Simulation summary

We ran PET-MAD-S 1.6 (machine-learned potential) on KNa3N4Cl2 (space group Cm, no. 8) and found that its shear modulus (Hill average) is 14.91 GPa, its Young's modulus (Hill average) is 37.03 GPa, its highest zone-centre vibration of the computed cell is 1952 cm⁻¹, its energy of mixing from K2N2Cl and Na2N2Cl in the C2/m structure is 14.81 meV/atom, its Poisson's ratio (Hill average) is 0.241 and its longitudinal speed of sound in a polycrystal is 4.543 km/s. When Rb2CdZnP2 (space group P-6m2) is calculated with PET-MAD-S 1.6+D3(BJ) (machine-learned potential), the shear modulus (Hill average) is 26.35 GPa, the Young's modulus (Hill average) is 64.47 GPa, the elastic constant C11 is 104.7 GPa, the elastic constant C12 is 34.71 GPa, the elastic constant C13 is 10.64 GPa and the elastic constant C33 is 54.68 GPa. When Ti2PtNiGe2 (space group P-4m2, no. 115) is calculated with PET-OMat-S (machine-learned potential), the shear modulus (Hill average) is 68.57 GPa, the Young's modulus (Hill average) is 177.2 GPa, the elastic constant C11 is 236.3 GPa, the elastic constant C12 is 73.15 GPa, the elastic constant C13 is 110.2 GPa and the elastic constant C33 is 223.8 GPa. When HfZr4Cu (space group P4/mmm, no. 123) is calculated with PET-MAD-S 1.6 (machine-learned potential), the shear modulus (Hill average) is 34.43 GPa, the Young's modulus (Hill average) is 91.10 GPa, the elastic constant C11 is 134.2 GPa, the elastic constant C12 is 53.61 GPa, the elastic constant C13 is 73.40 GPa and the elastic constant C33 is 103.8 GPa. When FePd2Cu (space group P4/mmm, no. 123) is calculated with MACE-MPA-0 (machine-learned potential), the shear modulus (Hill average) is 59.05 GPa, the Young's modulus (Hill average) is 157.7 GPa, the elastic constant C11 is 232.2 GPa, the elastic constant C12 is 86.85 GPa, the elastic constant C13 is 147.7 GPa and the elastic constant C33 is 214.2 GPa. We ran Stillinger-Weber (force field) on Zn4SeTe3 (space group P3m1, no. 156) and found that its shear modulus (Hill average) is 25.86 GPa, its Young's modulus (Hill average) is 68.40 GPa, its elastic constant C11 is 102.4 GPa, its elastic constant C12 is 50.30 GPa, its elastic constant C13 is 43.07 GPa and its elastic constant C33 is 101.4 GPa. When Hf4Ir4Bi3Sb (space group P-43m, no. 215) is calculated with MACE-MPA-0 (machine-learned potential), the shear modulus (Hill average) is 62.22 GPa, the Young's modulus (Hill average) is 163.8 GPa, the highest zone-centre vibration of the computed cell is 170.8 cm⁻¹, the energy of mixing from HfIrSb and HfIrBi in the F-43m structure is 2.759 meV/atom, the Poisson's ratio (Hill average) is 0.317 and the longitudinal speed of sound in a polycrystal is 4.078 km/s. We ran SevenNet-0 (machine-learned potential) on Cu6GaGe (space group P-6m2, no. 187) and found that its shear modulus (Hill average) is 17.06 GPa, its Young's modulus (Hill average) is 48.73 GPa, its elastic constant C11 is 134.5 GPa, its elastic constant C12 is 95.80 GPa, its elastic constant C13 is 100.8 GPa and its elastic constant C33 is 161.1 GPa. We ran PET-OMat-S (machine-learned potential) on MoGaAs (space group P4/nmm) and found that its shear modulus (Hill average) is 79.60 GPa, its Young's modulus (Hill average) is 201.5 GPa, its elastic constant C11 is 223.0 GPa, its elastic constant C12 is 133.3 GPa, its elastic constant C13 is 73.32 GPa and its elastic constant C33 is 283.3 GPa. In experiments on GeO2 (amorphous, glass), the Young's modulus is 43.3 GPa. In experiments on GeO2 (rutile structure, P42/mnm), the shear modulus is 150.8 GPa (298 K, isotropic average). We ran GGA-PBEsol on GeO2 (space group Pa-3) and found that its shear modulus (Hill average) is 153.6 GPa, its Young's modulus (Hill average) is 384.2 GPa, its elastic constant C11 is 458.0 GPa, its elastic constant C12 is 156.5 GPa and its elastic constant C44 is 155.5 GPa. We ran GGA-PBEsol on Pb2CdSnSe4 (space group R-3m) and found that its shear modulus (Hill average) is 24.51 GPa, its Young's modulus (Hill average) is 64.52 GPa, its elastic constant C11 is 88.57 GPa, its elastic constant C12 is 41.34 GPa, its elastic constant C13 is 46.24 GPa and its elastic constant C33 is 81.41 GPa. We ran HISS on CaYB2O6 (space group R-3, no. 148) and found that its shear modulus (Hill average) is 41.85 GPa, its Young's modulus (Hill average) is 110.5 GPa, its elastic constant C11 is 191.0 GPa, its elastic constant C12 is 85.00 GPa, its elastic constant C13 is 73.60 GPa and its elastic constant C33 is 114.8 GPa. We ran PET-MAD-S 1.6 (machine-learned potential) on SrNa6F8 (space group R-3, no. 148) and found that its shear modulus (Hill average) is 14.57 GPa, its Young's modulus (Hill average) is 39.71 GPa, its elastic constant C11 is 83.82 GPa, its elastic constant C12 is 44.03 GPa, its elastic constant C13 is 29.77 GPa and its elastic constant C33 is 66.06 GPa. When PtPd2In3 (space group P4/mmm, no. 123) is calculated with PET-MAD-S 1.6 (machine-learned potential), the shear modulus (Hill average) is 20.70 GPa, the Young's modulus (Hill average) is 58.66 GPa, the elastic constant C11 is 120.6 GPa, the elastic constant C12 is 116.1 GPa, the elastic constant C13 is 113.5 GPa and the elastic constant C33 is 128.2 GPa. When WV3Si3Ge (space group Pm, no. 6) is calculated with PET-OMat-S (machine-learned potential), the shear modulus (Hill average) is 71.19 GPa, the Young's modulus (Hill average) is 187.0 GPa, the Poisson's ratio (Hill average) is 0.314, the longitudinal speed of sound in a polycrystal is 5.975 km/s, the transverse speed of sound in a polycrystal is 3.114 km/s and the elastic Debye temperature is 430.9 K. We ran PET-OMat-S (machine-learned potential) on MgZrCu4 (space group F-43m) and found that its shear modulus (Hill average) is 48.74 GPa, its Young's modulus (Hill average) is 127.0 GPa, its elastic constant C11 is 154.8 GPa, its elastic constant C12 is 83.30 GPa, its elastic constant C44 is 59.98 GPa and its Poisson's ratio (Hill average) is 0.302.